{"compound": "monoclinic Ge2O8SiSn", "space_group": "#10", "method": "MACE-MPA-0+D3(BJ) (machine-learned potential)", "remark": "doubtful: the cell and its end members may not have kept one structure", "ΔE_mix vs. P2/m Ge3SiO8 and P2/m Sn3SiO8 [meV per atom]": 29.73}